We ran r2SCAN+rVV10 on the reaction B(C2H5)3(g) → B(C2H5)2* + C2H5* (dissociative adsorption; B(C2H5)2 goes to the Al adatom and C2H5 to the Al rest atom) at an adatom and the nearest rest atom (bare Al and bare Al) on clean Al-adatom-reconstructed AlN(0001)-2×2 (periodic cell with a 1.00 nm² cross section) (remark: its k-points omit Γ, so the gap may be too wide) and found that its E_HOMO (slab, vs. vacuum, before reaction) is -4.51 eV and its slab ε_LUMO referenced to the vacuum level (before reaction) is -3.00 eV.
We ran r2SCAN+rVV10 on SiMe3Cl adsorbed on bare Si(111), with adatoms and rest atoms (2×2) (coverage 0.65 × 10¹⁴ cm⁻², molecular state) (remark: at best metastable, as a reacted form is lower in r2SCAN+rVV10) and found that its d_min(Cl_ads···Si_surf), nonbonded is 3.59 Å and its maximum change in Si–Cl bond length upon adsorption is 0.017 Å.
We ran HSE06 on r2SCAN geometries on an O atom (bonded to 2 Ga and 1 Zn; 3.18 Å from the defect) at an O vacancy holding one H (charge -1; as H on metal; the missing O was bonded to 2 Ga and 1 Zn; nearest metals Zn at 1.7 Å, Ga at 1.7 Å, Ga at 2.1 Å, Zn at 3.4 Å and Ga at 3.5 Å) in a-GaZnO (Ga:Zn = 1:1) (remark: such values missed their lab check; a learned potential made the glass; metals trap two of the electrons) and found that its C_Q(¹⁷O) is 3.32 MHz.
We ran DD-PBE0 on HSE06 geometries on the Mn_La defect in hexagonal La2O3 (q = +2, S = 1, approx. C3v) and found that its total spin population on the La atoms is 0.01 electrons, its total spin population on the Mn atoms is 1.81 electrons and its total spin population on the O atoms is 0.17 electrons.
We ran HISS on the (Sn_Ga + V_As) complex in GaAs (total spin moment of 1 μB in the +1 charge state and 0 μB in the 0 charge state, with a metastable structure in the +1 charge state) (remark: one charge is never the lowest (negative U); this method missed its lab check) and found that its ε(0/+1) − Ev is 0.76 eV and its Ec − ε(0/+1) is 0.95 eV.
We ran r2SCAN on near-interfacial O_i defect in an a-La2O3/a-SiO2 stack (d = 4.8 Å into a-SiO2 (interface 2), coordination 1 O + 1 Si for charge 0 and 2 Si for charge -2) (remark: one site in one model; one charge is only metastable; includes a wider rearrangement of the stack; the defect moves or rebonds away from this site; not converged with the cell's size; its depth differs with its charge; the same calculation in HSE06 missed its lab check) and found that its thermodynamic transition level ε(0/-2) relative to the valence band maximum of amorphous La2O3 is -0.11 eV and its thermodynamic transition level ε(-1/-2) relative to the valence band maximum of amorphous La2O3 is -1.08 eV.
When SiH3CH3* → SiH2CH3* + H* on Ni/Si-terminated NiSi(111) with 1.7 preadsorbed CH2CHCH2 per nm² (simulation cell of 1.16 nm² in the surface plane) is calculated with rev-vdW-DF2 (remark: this method missed its lab check on clean surfaces' barriers), the energy barrier for the surface reaction from the adsorbed initial state is 0.03 eV, the Ea of the reverse step, with the products adsorbed apart as the reference is 1.21 eV, the transition-state level on the energy profile, with the gas-phase reactant as zero is -0.33 eV and the ETS(covered) − ETS(clean), both relative to the gas phase is -0.13 eV.
We ran optB86b-vdW on r2SCAN geometries on cobalt diffusing by the vacancy mechanism in OsAl in Pm-3m, cubic (at an Al lattice site with a paired Al vacancy, rich limits bounded by the pure elements or by spontaneously forming vacancies, no competing compounds included) (remark: the same calculation in r2SCAN missed its lab check; an upper bound; diffusion in real samples may be far faster) and found that its activation energy of diffusion with equilibrium vacancies, Os-rich is 5.72 eV and its activation energy of diffusion with equilibrium vacancies, Al-rich is 6.45 eV.
We ran r2SCAN+rVV10 on an isolated Ru adatom on Ru(0001) with 0.25 ML I (remark: this method missed its lab check on metal adatoms; functionals disagree on its spin; the slab's magnetism may be an artefact; the added element's arrangement is assumed) and found that its adatom adsorption energy, E_ads = E(slab+atom) − E(slab) − E(atom) is -4.917 eV.
We ran RPBE//rev-vdW-DF2 on the reaction Al(dmap)Cl2* → Al(dmap)Cl* + Cl* on Al/Cu-terminated η2-CuAl(001) (axes b < c < a) (dmap: 1-dimethylamino-2-propoxide) and found that its energy barrier for the surface reaction from the adsorbed initial state is 0.14 eV and its transition-state level on the energy profile, with the gas-phase reactant as zero is -0.27 eV.
When ZrN in Fm-3m (in uniaxial strain normal to (110), lateral lattice held) is calculated with r2SCAN, the minimum eigenvalue of the acoustic tensor at 12% tensile strain is 62.6 GPa and the minimum eigenvalue of the acoustic tensor at 15% tensile strain is 34.3 GPa.
When an O atom (neighbours Ga at 1.84 Å (which has 4 O), Zn at 1.94 Å (4 O), Zn at 2.20 Å (5 O), Zn at 2.40 Å (5 O); 3.26 Å from the defect) at an O vacancy (charge +2; the missing O was bonded to 2 In and 2 Zn; nearest metals Zn at 2.4 Å, In at 2.6 Å, Zn at 2.6 Å, In at 2.7 Å and In at 3.3 Å) in amorphous In-Ga-Zn oxide (In:Ga:Zn = 5:1:3) is calculated with LAK with a full core hole on r2SCAN geometries (remark: such values missed their lab check; a learned potential made the glass; includes a lasting rearrangement of the glass), the defect-induced shift of the same atom's O K-edge onset is -0.28 eV and the E_centroid(with defect) − E_centroid(without defect) for the same atom's O K-edge absorption is 0.01 eV.